First-principles data

## interstitial Sn inside the layer in free-standing monolayer 1T-SnS2
r²SCAN+rVV10 results
remark: the same atoms are lower as another defect; not checked against measurements
binding energy of the free neutral atom to the sheet (positive if bound): 1.19 eV

## adatom of H on the Se face on free-standing monolayer WSSe (Janus 2H)
rev-vdW-DF2 results
remark: the same atoms are lower as another defect; not checked against measurements
binding energy of the free neutral atom to the sheet (positive if bound): 0.45 eV

## K adatom defect on a suspended 1T-PtS2 monolayer
rev-vdW-DF2 results
remark: not checked against measurements
binding energy of the free neutral atom to the sheet (positive if bound): 2.14 eV

## in-layer S_int in 2H-MoS2 (free-standing monolayer, εxx = εyy = +2%)
HSE06 results
remark: the same atoms are lower as another defect; not checked against measurements
binding energy of the free neutral atom to the sheet (positive if bound): -2.71 eV

## adatom of O on free-standing monolayer WS2 (2H) under 2% biaxial compression
r²SCAN+rVV10 results
remark: not checked against measurements
binding energy of the free neutral atom to the sheet (positive if bound): 3.22 eV

## adsorbed oxygen atom on freestanding single-layer arsenene (β phase)
r²SCAN+rVV10 results
remark: depends on the cell's size; not checked against measurements
binding energy of the free neutral atom to the sheet (positive if bound): 4.02 eV

## in-layer Li interstitial defect in free-standing ML 2H-MoSe2
HSE06 results
remark: the same atoms are lower as another defect; not checked against measurements
binding energy of the free neutral atom to the sheet (positive if bound): -1.09 eV

## Mo adatom on a freestanding 2H-WSe2 monolayer
HSE06 results
remark: the same atoms are lower as another defect; not checked against measurements
binding energy of the free neutral atom to the sheet (positive if bound): 0.33 eV